Simulation summary

Formula, System, Method, Result
the reaction Rh(acac)3* → Rh(CH3C(O)CHC(CH2)O)(acac)2* + H* on Rh(211), acac: acetylacetonate, rev-vdW-DF2, C-H distance in the transition state (breaking bond) 1.44 Å; magnitude of the transition state's imaginary frequency (rigid slab) 691 cm-1; net Bader charge on the adsorbate in the transition state -0.50 e; zero-point correction to the forward barrier -0.20 eV
*CH₃C(CH)CHC(CH₃)CH₂O + *O → *CH₃C(C)CHC(CH₃)CH₂O + *OH on Ru(0001), -, rev-vdW-DF2, C-H distance in the transition state (breaking bond) 1.49 Å; H-O distance in the transition state (forming bond) 1.29 Å; magnitude of the transition state's imaginary frequency (rigid slab) 1601 cm-1; net Bader charge on the adsorbate in the transition state -1.74 e; zero-point correction to the forward barrier -0.13 eV
dissociation of adsorbed Cp into adsorbed cyclo[CCHCHCHCH] and an adsorbed H atom on Mo(321), -, rev-vdW-DF2, C-H distance in the transition state (breaking bond) 1.63 Å; magnitude of the transition state's imaginary frequency (rigid slab) 1071 cm-1; net Bader charge on the adsorbate in the transition state -0.82 e; zero-point correction to the forward barrier -0.14 eV
the reaction CHCC(C)CHCHC* + O* → CCHCHC(C)CC* + OH* on Ir(211), -, rev-vdW-DF2, C-H distance in the transition state (breaking bond) 1.50 Å; H-O distance in the transition state (forming bond) 1.14 Å; magnitude of the transition state's imaginary frequency (rigid slab) 1096 cm-1; net Bader charge on the adsorbate in the transition state -1.39 e; zero-point correction to the forward barrier -0.11 eV